Calculated properties

Compound; Space group; System; Theory; Remark; Result
In4SeS3; -; sheet; r²SCAN; -; electron effective mass 0.24 m₀
RbAmO2F2; R-3m; (11-20) surface, 4.2 Å film; HSE; -; net magnetic moment μ 0.67 μ_B/atom
Sn3Si3CGe5; Cm, monoclinic; neutral Sn vacancy (V_Sn) (next to 1 C), 36-atom supercell, referenced to the pure elements; GGA-PBEsol; -; formation enthalpy 2.18 eV
Ga5Al3Se7S; P3m1, trigonal; P substitutional on Se (P_Se) (site 3 of 7), dopant: P, 3.57%; LDA; -; calculated electronic gap between occupied and empty levels 0.000 eV
magnesium zirconium indium carbide (MgZr4InC2); P-6m2, hexagonal; Sn substitutional on In (Sn_In), 1/4 substitution; HSE; -; density of states within about 0.4 eV of the Fermi energy 0.392 states/eV per atom
Cu4InSb; F-43m; neutral In-on-Cu antisite, 24-atom cell, from the pure elements; HSE; doubtful: it includes the strain energy of another functional's geometry; formation enthalpy 0.73 eV
intermetallic Nb2PtRh5; Fmm2, orthorhombic; near configuration; MS-B86bl; doubtful: it includes the strain energy of another functional's geometry; defect–defect interaction energy (negative if attractive) 0.141 eV
AuAg14Zn; Amm2; neutral H interstitial, 32-atom cell, from the pure elements; vdW-DF2; doubtful: it includes the strain energy of another functional's geometry; formation enthalpy 1.34 eV
magnesium cadmium zinc telluride (Mg3CdZn2Te6); Cm, monoclinic; -; PET-MAD-S 1.6 (machine-learned potential); -; "polycrystalline shear modulus in the Voigt-Reuss-Hill approximation 15.24 GPa; VRH Young's modulus 40.44 GPa; ν_VRH 0.327"
titanium nickel germanide (TiNi6Ge); P4/mmm, tetragonal; neutral Ge antisite on the Ti site (Ge_Ti), 32-atom supercell, referenced to the pure elements; MACE-MPA-0 (machine-learned potential); -; formation enthalpy 0.98 eV
In2STe2; Cm, monoclinic; neutral In vacancy (V_In), 35-atom supercell, referenced to the pure elements; LDA; doubtful: it includes the strain energy of another functional's geometry; formation enthalpy 2.94 eV
potassium sodium bismuth antimonide (K3Na3BiSb); Cm, monoclinic; -; SG4; doubtful: it includes the strain energy of another functional's geometry; ΔH_mix relative to K3Na3Bi2 (P3m1) and K3Na3Sb2 (P3m1) 0.878 meV per atom
Ca4LuB3O10; Cm; neutral B vacancy (site 2 of 2), 36-atom cell; r2SCAN+D4; -; "net μ_spin per cell 1 μ_B; largest local magnetic moment (spin contribution) 0.464 μ_B"
1T-NbS2; P-3m1; C substituting for S, 2.78% C; GFN1-xTB (tight binding); doubtful: it relaxed to a cell whose proportions differ from the given one's by over 8%; density of states within about 0.4 eV of the Fermi energy 0.851 states/eV per atom
intermetallic HfZrIrW3; R3m, rhombohedral; -; optB88-vdW; doubtful: the cell and its end members may not have kept one structure; ΔH_mix relative to HfZrW4 (F-43m) and HfZrIr4 (F-43m) -19.46 meV per atom
BaMgPF; P4/nmm, tetragonal; (100) slab, thickness t = 8.6 Å; vdW-DF-C09; -; calculated bandgap 1.60 eV
intermetallic Ag4Ga3; Fmm2, orthorhombic; -; r²SCAN; doubtful: the k-mesh, or the interpolation on it, may be too coarse; "cell length a 3.972 Å; unit cell dimension b 4.135 Å"
Ga2SiSe; I-42d; (110) surface, 4.0 Å film; LDA; -; E_vac − E_VBM 5.47 eV
Na2HOBr; P2_1/m, monoclinic; (010) slab, thickness t = 3.7 Å; GGA-PBEsol; doubtful: this method may have relaxed the cell to another structure than the given one; E_vac − E_VBM 5.77 eV
titanium telluride (Ti2Te3); C2/m, monoclinic; (010) slab, thickness t = 5.6 Å; r2SCAN+SOC; -; density of states within about 0.2 eV of the Fermi energy 0.561 states/eV per atom
HfZr3Ni4Ga2Sb2; C2, monoclinic; -; HSE; -; "mass density 8.340 g cm⁻³; avg. NN distance rNN 2.553 Å; cell length a 8.448 Å; unit cell dimension b 11.94 Å; c 5.974 Å; β (conventional cell) 135.0 deg"
zirconium germanide (Zr2Ge); P-62m, hexagonal; (10-10) slab, thickness t = 6.4 Å; LDA; -; density of states within about 0.2 eV of the Fermi energy 1.602 states/eV per atom
intermetallic HfRhCuZn; F-43m, cubic; (110) slab, thickness t = 8.7 Å; GGA-PBEsol; -; density of states within about 0.2 eV of the Fermi energy 0.513 states/eV per atom
sodium gold carbide (NaAuC2); P4/mmm, tetragonal; (110) slab, thickness t = 7.9 Å; TASK; -; E_vac − E_VBM 5.40 eV